{"formula": "yttrium manganese iron germanide YMnFeGe2", "sg": "I-4m2", "xc": "r²SCAN", "elastic tensor component C11 [GPa]": 162, "elastic tensor component C12 [GPa]": 59.0, "elastic tensor component C13 [GPa]": 60.7, "elastic tensor component C33 [GPa]": 185, "elastic tensor component C44 [GPa]": 73.2, "elastic tensor component C66 [GPa]": 71.3}
{"formula": "Sc4SnCSb", "sg": "Cmcm", "xc": "r²SCAN", "optical absorption per unit volume of a small spherical particle in water between 400 and 700 nm [μm²/μm³]": 13, "optical absorption per unit volume of a small spherical particle in water between 700 and 1350 nm [μm²/μm³]": 5.6}
{"formula": "iron aluminum oxide Fe2AlO4", "sg": "I-4m2", "xc": "r²SCAN+U shifted to the HSE06 gap", "direct absorption coefficient at 589 nm [per μm]": 1.7, "limiting efficiency of a 0.5-micrometre-thick solar cell based on the direct absorption spectrum [%]": 12.7}
{"formula": "Mn-Pd-Au compound MnPd6Au5", "sg": "Cmmm", "xc": "r²SCAN", "maximum spin moment within an atomic sphere [μB]": 4.25}